{"formula": "YTiS", "sg": "P4/nmm", "xc": "DFT-PBEsol", "single-crystal elastic constant C13 [GPa]": 39.04, "single-crystal elastic constant C33 [GPa]": 187.9, "single-crystal elastic constant C44 [GPa]": 47.97, "highest spin magnetic moment among all atomic sites [μ_B]": 0.356, "Poisson's ratio (Hill)": 0.278}
{"formula": "InGaP2O8", "sg": "C2", "xc": "DFT-r2SCAN", "heat of formation [eV per atom]": -2.2}
{"formula": "MgTaN2", "sg": "No. 166", "xc": "DFT-r2SCAN", "minimum optical phonon frequency ω_min at the Γ point (imaginary modes negative) [cm^-1]": 210.9}
{"formula": "BaAgO4", "sg": "No. 2", "xc": "DFT-HSE06", "computed E_gap [eV]": 2.2}
{"formula": "HfAs", "sg": "P4/nmm", "xc": "PET-MAD-S 1.6 (machine-learned potential)", "minimum optical phonon frequency ω_min at the Γ point (imaginary modes negative) [cm^-1]": 67.47}
{"formula": "In2BPSb2", "sg": "No. 119", "xc": "DFT-PBEsol", "density of states within about 0.2 eV of the Fermi energy [states/eV per atom]": 0.101, "arithmetic mean of the Voigt and Reuss shear moduli [GPa]": 28.74, "Hill Young's modulus EH [GPa]": 74.92, "single-crystal elastic constant C11 [GPa]": 96.66, "single-crystal elastic constant C12 [GPa]": 42.18, "single-crystal elastic constant C13 [GPa]": 47.28}
{"formula": "MgLa3Y2", "sg": "No. 123", "xc": "mBEEF", "atomic volume [Å3/atom]": 34}
{"formula": "VCo3Al2", "sg": "P4/mmm", "case": "+1.2% uniaxial strain along [001]", "xc": "PET-OMat-S (machine-learned potential)", "minimum optical phonon frequency ω_min at the Γ point (imaginary modes negative) [cm^-1]": 148.6}
{"formula": "Ga2AsSb", "sg": "No. 8", "case": "+1.5% uniaxial strain along [100]", "xc": "DFT-PBEsol", "remark": "without LO-TO splitting", "highest Γ-point phonon frequency [cm^-1]": 247}
{"formula": "WMoPt2", "sg": "No. 139", "xc": "PET-OMAD-S (machine-learned potential)", "heat of formation [eV per atom]": -0.3}
{"formula": "Sc4SnC2Se", "sg": "No. 187", "xc": "MACE-MPA-0 (machine-learned potential)", "heat of formation [eV per atom]": -1.0}
{"formula": "Na2InBi", "sg": "No. 63", "xc": "DFT-r2SCAN", "minimum optical phonon frequency ω_min at the Γ point (imaginary modes negative) [cm^-1]": -32.35}
{"formula": "CaMg2Bi2", "sg": "No. 164", "xc": "DFT-PBEsol", "computed lowest direct bandgap [eV]": 0.506}
{"formula": "bromine pentafluoride (BrF5)", "sg": "No. 36", "case": "at 3 GPa", "xc": "HSE06+D3(BJ)", "minimum optical phonon frequency ω_min at the Γ point (imaginary modes negative) [cm^-1]": -45.82}
{"formula": "ZrTi2Mo", "sg": "P4/mmm", "xc": "DFT-r2SCAN", "ρλ perpendicular to the c-axis [10⁻¹⁶ Ω m²]": 5.985, "(ρλ)_c [10⁻¹⁶ Ω m²]": 12.54}
{"formula": "SrCdS2O8", "sg": "No. 164", "xc": "MACE-MPA-0 (machine-learned potential)", "atomic volume [Å3/atom]": 15}
{"formula": "Ba2CdBiAs", "sg": "No. 36", "xc": "DFT (LDA)", "atomic volume [Å3/atom]": 34}
{"formula": "Rb4PbP2", "sg": "R-3m", "xc": "DFT-HSE06", "single-crystal elastic constant C33 [GPa]": 19.03, "single-crystal elastic constant C44 [GPa]": 5.64, "Poisson's ratio (Hill)": 0.271, "polycrystalline longitudinal sound velocity [km s⁻¹]": 2.416, "polycrystalline transverse sound velocity [km s⁻¹]": 1.354, "Debye characteristic temperature from elastic data [K]": 126.4}
{"formula": "BaSr2CaO4", "sg": "No. 65", "case": "-2.4% biaxial strain in the (001) plane", "xc": "B3LYP", "computed E_gap [eV]": 4.6}
{"formula": "GaAl6Sb7", "sg": "No. 160", "xc": "DFT-PBEsol", "polycrystalline transverse sound velocity [km s⁻¹]": 2.578, "Debye characteristic temperature from elastic data [K]": 277.6}
{"formula": "NbV2SiC4", "sg": "P3m1", "xc": "DFT-PBEsol", "bulk modulus [GPa]": 212}
{"formula": "Cd2Be4S3Se3", "sg": "No. 156", "xc": "PET-MAD-S 1.6 (machine-learned potential)", "single-crystal elastic constant C44 [GPa]": 30.31, "Poisson's ratio (Hill)": 0.279, "polycrystalline longitudinal sound velocity [km s⁻¹]": 5.247, "polycrystalline transverse sound velocity [km s⁻¹]": 2.906, "Debye characteristic temperature from elastic data [K]": 359.9}
{"formula": "OsAu5", "sg": "No. 65", "xc": "DFT-PBEsol", "Debye characteristic temperature from elastic data [K]": 183.1}
{"formula": "Mg2HgZn2Te5", "sg": "No. 160", "case": "at 0.5 GPa", "xc": "DFT-HSE06", "remark": "without LO-TO splitting", "highest Γ-point phonon frequency [cm^-1]": 288}
{"formula": "BaSi2", "sg": "P4332", "case": "-1% biaxial strain in the (111) plane", "xc": "DFT (LDA)", "computed E_gap [eV]": 0.0, "measured": "unstrained BaSi2 (phase not stated): band gap 1.3 eV (indirect, approximate)"}
{"formula": "BaSrBiBr", "sg": "No. 166", "xc": "optB88-vdW", "atomic volume [Å3/atom]": 42}
{"formula": "Mg4InNbO8", "sg": "F-43m", "xc": "DFT-PBEsol", "heat of formation [eV per atom]": -2.6}
{"formula": "HfSH2", "sg": "No. 31", "xc": "DFT-HSE06", "heat of formation [eV per atom]": -1.0}
{"formula": "RuCoNiAl3", "sg": "No. 156", "xc": "BLYP", "density of states within about 0.2 eV of the Fermi energy [states/eV per atom]": 0.506}
{"formula": "Sc6O", "sg": "No. 162", "xc": "DFT-r2SCAN", "atomic volume [Å3/atom]": 21}
{"formula": "ScAg2Ga", "sg": "No. 123", "xc": "DFT-HSE06", "remark": "without LO-TO splitting", "highest Γ-point phonon frequency [cm^-1]": 213}
{"formula": "Ba2ZnF6", "sg": "No. 164", "case": "-0.75% uniaxial strain along [0001]", "xc": "N12", "mean electronic dielectric constant ε∞": 2.557, "isotropically averaged refractive index n(λ → ∞)": 1.599, "birefringence (ne − no)": -0.001}